Computed values

GGA-PBE gives an alpha-CdSO4(1 0 0) slab (film thickness 13.0 Å) (remark: doubtful: it includes the strain energy of another functional's geometry) an E_surf of 0.44 J m⁻².
GGA-PBE predicts that the (10-10) surface of hcp Ag [P63/mmc] (7.4 Å film) (remark: doubtful: it includes the strain energy of another functional's geometry) has an E_surf of 0.76 J m⁻². In experiments on Ag (Fm-3m), the mean surface energy is 1.14 J/m² (crystal-vapor).
PET-OMat-S (machine-learned potential) predicts that an orthorhombic MgSiN2(0 1 0) slab (film thickness 12.9 Å) has an E_surf of 1.95 J m⁻².
WC gives the (110) surface of rock-salt TiC [Fm-3m] (12.3 Å film) (remark: doubtful: it includes the strain energy of another functional's geometry) an E_surf of 3.97 J m⁻². As measured, TiC (Fm-3m) has a mean surface energy of 1.19 J/m² (polycrystal).
GGA-PBE gives the (111) surface of Ni3Si [Pm-3m] (4.0 Å film) an E_surf of 1.81 J m⁻².
GGA-PBE gives a δ′-NbN(10-10) slab [P6_3/mmc] (film thickness 7.7 Å) (remark: doubtful: it includes the strain energy of another functional's geometry) an E_surf of 2.28 J m⁻².
GGA-PBEsol predicts that the (001) surface of scheelite-type PbWO4 [I41/a] (6.0 Å film) has an E_surf of 0.32 J m⁻².
PW91 predicts that the (100) surface of Pb3S2Se [C2/m] (12.9 Å film) (remark: doubtful: it includes the strain energy of another functional's geometry) has an E_surf of 0.29 J m⁻².